Task: estimate the LDA on r2SCAN+rVV10 geometries result for an isolated slab with 8 metal-atom layers built from bulk ferroelectric Pca21 HfO2 in the (011) orientation (c as the polar axis, uptake of 5 H2O per surface in a 37 Å² cell) (remark: the same calculation in r2SCAN+rVV10 missed its lab check; includes the effect of the field from its faces' net charge; rough, as the bare film leaves this phase).
Answer: ΔE per adsorbed H2O with respect to the clean film (negative when adsorption is favored) -1.361 eV

Q: What does r2SCAN on r2SCAN+rVV10 geometries give for an isolated slab with 6 metal-atom layers built from bulk ferroelectric Pca21 ZrO2 in the (001) orientation (polar axis c, with 1 × (O²⁻ added on the positive face and O²⁻ taken off on the negative face) per 27 Å² cell, faces named by its polarization as cut) (remark: not checked against measurements; the film left that phase as it relaxed, and what it became depends on the search; rough, as the bare film leaves this phase)?
A: The reaction energy ΔEr for placing charges on the bare slab's two surfaces (per pair, exothermic if negative) is 0.095 eV.

Task: estimate the HSE06 on r2SCAN+rVV10 geometries result for a free-standing (011) film of 8 cation layers cut from polar orthorhombic (Pca21) Hf0.5Zr0.5O2 (polar axis c, Hf and Zr in alternate planes, with 1 × (O²⁻ added on the positive face and O²⁻ taken off on the negative face) per 37 Å² cell) (remark: not checked against measurements; includes the effect of the field from its faces' net charge; it may have no barrier to the lower form; rough, as the bare film leaves this phase; only metastable).
Answer: reaction energy ΔEr for placing charges on the bare slab's two surfaces (per pair, exothermic if negative) 2.046 eV